Task: estimate the r2SCAN+rVV10 result for the reaction O-Hf(C5H5)(NMe2)2* + O3 → O-Hf(NMe2)2(C5H5O3)* (oxidant's insertion; following O-H* + HfCp(NMe2)3 → O-Hf(C5H5)(NMe2)2* + HNMe2; the grafted Hf is bonded to two O of the surface) on hydroxylated m-HfO2(-111), OH_t = 2.3 nm⁻² and OH_br = 2.3 nm⁻² (t = terminal, br = bridging) (1.31 nm² simulation cell).
Answer: q_Bader of the reacting Hf atom at the TS 2.43 e